Computed values

PbSb2O6-type strontium metaantimonate (P-31m, trigonal), biaxially strained by -3.6% in the (0001) plane, cell otherwise fixed by PET-OMat-S (machine-learned potential) → energy relative to the unstrained cell 40.92 meV/atom, mean in-plane stress, positive in tension -13.03 GPa
SnGeSi4O12 (C2, monoclinic), biaxially strained by -2.4% in the (001) plane, cell otherwise fixed by rigid-ion Morse (force field) → energy relative to the unstrained cell 3.766 meV/atom, mean in-plane stress, positive in tension -1.832 GPa
PtS (P42/mmc), -3% biaxial strain in the (100) plane by rev-vdW-DF2 → energy relative to the unstrained cell 33.91 meV/atom, mean in-plane stress, positive in tension -10.04 GPa
CaF2 (calcium fluoride) (Pmc21, orthorhombic), [100]–[010] shear strain: +1.12% by revPBE → energy relative to the unstrained cell 0.010 meV/atom, shear stress 0.031 GPa
EuMnCoAs2 (I-4m2, tetragonal), +2.4% uniaxial deformation along [110] by SevenNet-0 (machine-learned potential) → energy relative to the unstrained cell 2.124 meV/atom, uniaxial stress, positive in tension 1.595 GPa
Si2CGe (Pmm2, orthorhombic), [100]–[001] shear strain: +2.25% by PET-MAD-S 1.6 (machine-learned potential) → energy relative to the unstrained cell 2.688 meV/atom, shear stress 2.387 GPa
Hf2ZrS6, sheet, strained +2% along both in-plane axes by DFT-PBEsol (remark: doubtful) → energy relative to the unstrained cell 8.446 meV/atom
YSc4N5 (C2/m, monoclinic), biaxial ε_∥ = -1%, (001) plane by DFT (LDA) → energy relative to the unstrained cell 3.393 meV/atom, mean in-plane stress, positive in tension -4.878 GPa
InGaO3 (R32), +1% biaxial strain in the (0001) plane by DFT-PBEsol → energy relative to the unstrained cell 2.402 meV/atom, mean in-plane stress, positive in tension 3.659 GPa
Ca4Bi2O (I4/mmm, tetragonal), -1.5% uniaxial deformation along [001] by MACE-MPA-0+D3(BJ) (machine-learned potential) → energy relative to the unstrained cell 1.219 meV/atom, uniaxial stress, positive in tension -0.988 GPa
HfZrS2Se2 (Pm, monoclinic), +1.6% uniaxial deformation along [010] by PBE+D3(BJ) → energy relative to the unstrained cell 2.120 meV/atom, uniaxial stress, positive in tension 1.882 GPa
PbCd5S2Se4 (Cm), +1.5% uniaxial strain along [010], other dimensions held by DFT-PBEsol → energy relative to the unstrained cell 1.133 meV/atom, uniaxial stress, positive in tension 1.054 GPa
InGaN2 (P3m1, trigonal), [11-20]–[1-100] shear strain: +4.5% by DFT-PBE → energy relative to the unstrained cell 6.088 meV/atom, shear stress 3.111 GPa
In3NPAs (P3m1, trigonal), -0.75% uniaxial deformation along [0001] by PET-OMat-S (machine-learned potential) → energy relative to the unstrained cell 0.381 meV/atom, uniaxial stress, positive in tension -0.720 GPa
YNbCoAu (Amm2), +1.5% uniaxial strain along [001], other dimensions held by SevenNet-l3i5 (machine-learned potential) → energy relative to the unstrained cell 1.592 meV/atom, uniaxial stress, positive in tension 1.766 GPa
BiSb3Se3Te3, sheet, in-plane uniaxial ε = +1%, ⊥ shortest lattice translation by MACE-MPA-0+D3(BJ) (machine-learned potential) → energy relative to the unstrained cell 0.399 meV/atom, uniaxial stress, positive in tension 0.423 N/m
double perovskite strontium magnesium tungstate (I4/m, tetragonal), biaxial ε_∥ = -2%, (001) plane by DFT-PBE → energy relative to the unstrained cell 7.735 meV/atom, mean in-plane stress, positive in tension -4.762 GPa
MgZnO2 (P-4m2), +1.8% shear strain between [110] and [001] by DFT-PBEsol → energy relative to the unstrained cell 0.803 meV/atom, shear stress 1.271 GPa
KLaTi2O6 (I-42m, tetragonal), +1% uniaxial deformation along [001] by PBEsol+U → energy relative to the unstrained cell 0.950 meV/atom, uniaxial stress, positive in tension 2.538 GPa
Bi4O4Cl3Br (Amm2, orthorhombic), biaxial ε_∥ = -3%, (001) plane by PBE+D3(BJ) → energy relative to the unstrained cell 17.52 meV/atom, mean in-plane stress, positive in tension -4.905 GPa
La2ScAlO6 (R-3, rhombohedral), biaxial ε_∥ = -2%, (0001) plane by PET-OMat-S (machine-learned potential) → energy relative to the unstrained cell 10.97 meV/atom, mean in-plane stress, positive in tension -7.245 GPa
GeBi4Te7 (P-3m1, trigonal), [1-100]–[0001] shear strain: +4.5% by rev-vdW-DF2 → energy relative to the unstrained cell 6.852 meV/atom, shear stress 1.490 GPa
tetragonal ZnV2O4, -1.2% uniaxial deformation along [110] by PET-OMat-S (machine-learned potential) (remark: doubtful) → energy relative to the unstrained cell 0.543 meV/atom, uniaxial stress, positive in tension -1.280 GPa
LaInGa (P-6m2, hexagonal), biaxially strained by +1.5% in the (10-10) plane, cell otherwise fixed by PET-OMat-S (machine-learned potential) → energy relative to the unstrained cell 4.559 meV/atom, mean in-plane stress, positive in tension 1.742 GPa
GeSi2O6 (C222), +1% uniaxial strain along [001], other dimensions held by DFT-PBE → energy relative to the unstrained cell 0.681 meV/atom, uniaxial stress, positive in tension 1.622 GPa
GaAlO3 (Cm, monoclinic), biaxial ε_∥ = -0.75%, (001) plane by DFT-PBEsol → energy relative to the unstrained cell 1.370 meV/atom, mean in-plane stress, positive in tension -2.591 GPa
CdHgSTe (P3m1, trigonal), [0001] axis strained by +1%, remaining dimensions unchanged by r2SCAN+SOC → energy relative to the unstrained cell 0.768 meV/atom, uniaxial stress, positive in tension 0.817 GPa
BPS4 (boron thiophosphate) (I222, orthorhombic), biaxial ε_∥ = +3.6%, (001) plane by PBEsol+D3 → energy relative to the unstrained cell 14.05 meV/atom, mean in-plane stress, positive in tension 3.110 GPa
CdZnO2 (Pmc21), +1% uniaxial strain along [001] by RPBE → energy relative to the unstrained cell 0.422 meV/atom, uniaxial stress, positive in tension 0.969 GPa
chalcopyrite silver gallium selenide, -0.8% uniaxial deformation along [100] by DFT-PBEsol → energy relative to the unstrained cell 0.195 meV/atom, uniaxial stress, positive in tension -0.266 GPa
MgCuP (Pnma, orthorhombic), [100]–[001] shear strain: +3% by DFT-PBEsol → energy relative to the unstrained cell 2.390 meV/atom, shear stress 1.762 GPa
CdSSe4 (Pmn21), +1.6% uniaxial strain along [100] by MACE-MPA-0+D3(BJ) (machine-learned potential) → energy relative to the unstrained cell 0.871 meV/atom, uniaxial stress, positive in tension 0.556 GPa